First-principles data

## Al3CuGe2Zr3 (P-62m), neutral missing aluminum atom (v_Al), 27-atom supercell, elemental reference states
HSE06 results
remark: doubtful: it includes the strain energy of another functional's geometry
defect formation enthalpy ΔHf: 2.11 eV